Compound & Symmetry & System & Functional & Remark & Result \\
\hline
Al$_3$InSbAs$_3$ & R3m, No. 160 & - & MACE-MPA-0 (machine-learned potential) & - & shear modulus (Hill average) 27.09 GPa; Young's modulus (Hill average) 70.90 GPa; highest zone-centre vibration of the computed cell 318.1 cm⁻¹; energy of mixing from Al3InSb4 and Al3InAs4 in the P-43m structure 23.85 meV/atom \\
MgZn$_3$S$_3$Te & P3m1, No. 156 & - & PBEsol & - & lattice constant a 3.971 Å; lattice constant c 12.96 Å \\
ThP$_2$ & Pnma, No. 62 & - & PBEsol & - & density of states within about 0.4 eV of the Fermi level 0.205 states/eV per atom \\
beta-Y$_2$Si$_2$O$_7$ & - & (110) face, 10.8 Å film & vdW-DF-cx & doubtful: it includes the strain energy of another functional's geometry & surface energy 1.28 J/m2 \\
AlAs & - & Si-on-Al substitution, 1 in 16 & LAK & doubtful: the moment doesn't fit the electron count, so bands are partly filled on this k-mesh & net spin moment of the cell 0.704 μB; largest spin moment on one atom 0.067 μB \\
InGaSc2O6 & Cm & - & LDA & - & volume 11.5 Å³/atom \\
RbNaLi$_2$O$_2$ & Pmn2$_1$, No. 31 & (100) face, 6.9 Å film & PBEsol & - & surface energy 0.52 J/m2 \\
CdAl$_4$ & R-3m, No. 166 & - & SevenNet-0 (machine-learned potential) & - & volume 17.9 Å³/atom \\